formula & symmetry & method & result & observed \\
\hline
Hf$_{5}$N$_{5}$Sc & C2/m & r2SCAN meta-GGA & average Bader charge of Sc 1.77 e; average Bader charge of Hf 1.63 e; average Bader charge of N -1.99 e & - \\
Ag2NiScF7 & Imm2 & r²SCAN+U & magnetic transition temperature (MFA) 37 K; Curie–Weiss θ -37 K; magnon band width 9.4 meV; maximum magnon velocity 5.2 km s⁻¹; magnon velocity (minimum) 0.89 km s⁻¹ & - \\
RhIr2 & P4/mmm & r2SCAN meta-GGA & volume-normalized absorption cross section of a small nanosphere in water (400–700 nm) 6.5 μm²/μm³; volume-normalized absorption cross section of a small nanosphere in water (700–1350 nm) 1.8 μm²/μm³ & - \\
C3H4EuN4O3 & P2_1/c, monoclinic & r²SCAN+rVV10 & E_above_hull 79 meV atom⁻¹; cohesive energy 5.06 eV/atom; ρ 2.87 g/cm³ & - \\
Cl$_{6}$NaNpV & P-31c & r²SCAN+U & average Bader volume of Na 9.8 Å3; average Bader volume of Np 21.2 Å3; average Bader volume of V 11.5 Å3; average Bader volume of Cl 32.6 Å3 & - \\
HO$_{4}$RbS & P2$_{1}$/c & r²SCAN + spin-orbit coupling & SOC-induced valence-band spin splitting 0.00 meV; k-linear spin-splitting coefficient of the valence band 0.00 eV Å; conduction-band spin splitting 0.00 meV; linear spin-splitting coefficient of the conduction band 0.00 eV Å & - \\
BiO$_{5}$SrV & P-1 & HSE06 hybrid DFT & calculated smallest direct band-gap energy E$_{g}$,dir 4.19 eV; calculated E$_{g}$ (with SOC) 3.91 eV; calculated lowest direct energy gap with spin–orbit effects 4.06 eV & - \\
CaNaPS$_{4}$ & P2$_{1}$/m & r2SCAN meta-GGA & magnitude of the Ca quadrupole coupling constant 1.71 MHz; Ca NQR frequency ν$_{NQR}$ (highest line) 0.344 MHz; main component V$_{zz}$ of the EFG tensor at P -0.34 ×10²¹ V/m²; EFG asymmetry (P) 0.29 & - \\
Ir$_{5}$Ni & Cm & r2SCAN meta-GGA & main component V$_{zz}$ of the EFG tensor at Ni -1.89 ×10²¹ V/m²; EFG asymmetry (Ni) 0.68; magnitude of the Ni quadrupole coupling constant 7.41 MHz; Ni NQR frequency ν$_{NQR}$ (highest line) 3.98 MHz & - \\
Ca5Ni9P7 & P-6 & r2SCAN meta-GGA & plasma frequency ω$_{p}$ 1.56 eV; Fermi velocity v$_{F}$ (rms) 1.48 ×10⁵ m/s; ρ$_{0}$ × λ 34.9 ×10⁻¹⁶ Ω m²; smallest principal plasma frequency 1.11 eV; Drude plasma energy (maximum over directions) 2.20 eV; ρλ product along the best axis 19.6 ×10⁻¹⁶ Ω m² & - \\
BaMn$_{2}$O$_{8}$V$_{2}$ & I4$_{1}$/acd & r²SCAN+U shifted to the HSE06 gap & photon energy hν at the 1 per micron onset of direct absorption 3.54 eV; calculated onset–gap separation (E$_{onset}$ − E$_{gap}$) 0.05 eV; photon energy hν at the 10 per micron onset of direct absorption 3.66 eV; direct-transition absorption coefficient α(589 nm) 0.00 per μm; ideal solar cell efficiency η (thickness L = 0.5 μm, direct absorption) 1.1 % & - \\
CaNi$_{2}$O$_{4}$ & C2/m & r²SCAN+U shifted to the HSE06 gap & calculated onset–gap separation (E$_{onset}$ − E$_{gap}$) 0.31 eV; photon energy hν at the 10 per micron onset of direct absorption 2.51 eV; direct-transition absorption coefficient α(589 nm) 2.0 per μm; ideal solar cell efficiency η (thickness L = 0.5 μm, direct absorption) 19.0 % & - \\
O$_{2}$TeY$_{2}$ & Fddd & r2SCAN meta-GGA & formation enthalpy -3.18 eV/atom & - \\
Cl$_{6}$MnNa$_{2}$ & R-3 & r²SCAN+U+rVV10 & magnitude of the Mn quadrupole coupling constant 0.311 MHz; Mn NQR frequency ν$_{NQR}$ (highest line) 0.093 MHz; main component V$_{zz}$ of the EFG tensor at Cl 19.1 ×10²¹ V/m²; EFG asymmetry (Cl) 0.04; magnitude of the Cl quadrupole coupling constant 37.6 MHz; Cl NQR frequency ν$_{NQR}$ (highest line) 18.8 MHz & - \\
gamma-Ba$_{4}$O$_{9}$Ta$_{2}$ & P6$_{3}$/m & r2SCAN meta-GGA & elastic stiffness C11 142 GPa; elastic stiffness C12 69.6 GPa; elastic stiffness C13 57.5 GPa; elastic stiffness C33 104 GPa; elastic stiffness C44 35.5 GPa & - \\
CuI & P4/nmm & r2SCAN meta-GGA & E$_{g}$ (r2SCAN, no SOC) 2.08 eV & CuI (zincblende, F-43m): band gap 3.12 eV (4 K, exciton absorption series) \\